Calculated properties

MgIrGa in I4mm, +1% biaxial strain in the (001) plane by vdW-DF3-opt2 -> atomic volume 15.3 Å³/atom
TiSTe in P63mc by rVV10 -> computed energy band gap 0.00 eV
ScAs3Se6 in R3m, rhombohedral by r2SCAN+D3(BJ) -> enthalpy of formation -0.55 eV/atom
CaAuRuSi2 in I-4m2, tetragonal by HSE06 -> average DOS within approximately ±0.2 eV of the Fermi level 0.299 states/eV per atom, G_VRH 81.52 GPa, Young's modulus (Voigt–Reuss–Hill average) 202.6 GPa, C11 221.8 GPa, C12 98.82 GPa, C13 79.31 GPa
NaCaLaBr6 in P3 by HSE06 -> atomic volume 28.4 Å³/atom
AgCuF6 in P312 by mTASK -> average electron effective mass 1.63 m0
PtTiCuAl3 in Pmm2, orthorhombic by r²SCAN -> electron-phonon coupling constant λ 0.281, electronic mean free path ℓ at 300 K 7.039 nm
LaCuAuAg in R3m by r²SCAN -> ρ 9.690 g/cm³, mean nearest-neighbor separation 2.781 Å, unit-cell parameter a 4.561 Å, unit-cell edge length c 14.48 Å, Cu-site bond length averaged over the 10 nearest neighbours 2.934 Å
Sr2IrNi in R3m, rhombohedral by r2SCAN+rVV10 -> enthalpy of formation -0.17 eV/atom
Zn6Ag2B in Fm-3m, cubic by r²SCAN -> atomic volume 14.5 Å³/atom
MgCu3B in Pm-3m, cubic, in the MgNi3B lattice by BLYP -> average DOS within approximately ±0.2 eV of the Fermi level 0.288 states/eV per atom
RuCu5 in R32, rhombohedral by PET-OMAD-S (machine-learned potential) -> enthalpy of formation 0.21 eV/atom
ordered Ba0.5Ca0.5 in P63/mmc, hexagonal by r²SCAN -> atomic volume 52.7 Å³/atom
Ba2TiFeO6 in Fm-3m, cubic by HSE06 -> average DOS within approximately ±0.2 eV of the Fermi level 0.119 states/eV per atom, spin polarization P close to the Fermi level 99.97 %, maximum local spin moment 3.818 Bohr magnetons
Co4Ni5 in I4/mmm, tetragonal by LDA (remark: doubtful: it includes the strain energy of another functional's geometry) -> enthalpy of formation 0.01 eV/atom
Ti2Sn3S7Se3 in P3m1, trigonal, under uniaxial strain of +1.5% in the [11-20] direction by r2SCAN+D3(BJ) -> computed lowest direct bandgap 0.383 eV
ordered Hf0.5Ti0.5Ir in Imma, orthorhombic by optB88-vdW -> atomic volume 16.4 Å³/atom
rhombohedral BN by rev-vdW-DF2 (remark: doubtful: two programs disagree under rev-vdW-DF2) -> basal-plane (⊥ c) lattice thermal conductivity at T = 300 K 358.0 W/(m K), phonon thermal conductivity along the c-axis at 300 K 7.516 W/(m K) [expt.: BN (hexagonal (α-BN), P63/mmc): thermal conductivity = 2.9 W/(m K) (along c); BN (hexagonal): thermal conductivity = 0.62 W/(cm K) (in the basal plane, 293 K, pyrolytic (CVD), turbostratic)]
Ga3AlSbAs3 in Pmm2, orthorhombic by HSE06 -> atomic volume 24.4 Å³/atom
ZnGaAlSeTe3 in P1 by HSE12 -> atomic volume 29.3 Å³/atom
Y6ZnGeN8 in P-42m, tetragonal by PET-OMAD-S (machine-learned potential) (remark: without LO-TO splitting) -> highest phonon wavenumber at q = 0 (without LO–TO splitting) 621 cm^-1
MgRh5 in P-62m, hexagonal, +1% isotropic strain within the (0001) plane by PBEsol (remark: without LO-TO splitting) -> highest phonon wavenumber at q = 0 (without LO–TO splitting) 313 cm^-1
Cd3BeS3Te in R3m, rhombohedral by r²SCAN (remark: without LO-TO splitting) -> highest phonon wavenumber at q = 0 (without LO–TO splitting) 444 cm^-1
ordered MgS0.5Te0.5 in P3m1, trigonal, +2.25% biaxial strain parallel to (0001), zero out-of-plane strain by rSCAN -> E(ε) − E(0) 8.121 meV atom⁻¹, average in-plane stress (σxx + σyy)/2 (tensile > 0) 2.130 GPa
MgSc2Ti in Cmmm, orthorhombic by PBEsol (remark: doubtful: it relaxed to a cell whose proportions differ from the given one's by over 8%) -> atomic volume 21.3 Å³/atom
Zn2SeTe in P3m1 by LDA -> computed energy band gap 0.48 eV [expt.: ZnSe0.5Te0.5 (alloy, F-43m): band gap = 2.3 eV]
Ga4As3Sb in Amm2 by PBEsol -> atomic volume 24.1 Å³/atom
Cr3Si in Fm-3m, cubic, under uniaxial strain of -0.8% in the [001] direction by r2SCAN-L (remark: doubtful) -> average DOS within approximately ±0.2 eV of the Fermi level 0.493 states/eV per atom, average Fermi velocity 2.814 10⁵ m/s, spin polarization P close to the Fermi level -82.04 %, maximum local spin moment 1.627 Bohr magnetons, E(ε) − E(0) 0.355 meV atom⁻¹, uniaxial stress (tension positive) -2.102 GPa
Ti3Cu2 in I4/mmm, tetragonal, in the Zr3Cu2 lattice by HSE12s+SOC -> computed energy band gap 0.00 eV
Ba2ZnGe in Amm2, orthorhombic, in the Ba2SnGe lattice by PBEsol -> average DOS within approximately ±0.2 eV of the Fermi level 0.903 states/eV per atom, average Fermi velocity 2.077 10⁵ m/s
Ti5MoCo4 in P4/mmm, tetragonal, +1.5% biaxial strain parallel to (110), zero out-of-plane strain by rMS-RPBEl -> average DOS within approximately ±0.2 eV of the Fermi level 1.044 states/eV per atom
Sr2MgGa7 in C222, orthorhombic by HSE12s -> atomic volume 21.8 Å³/atom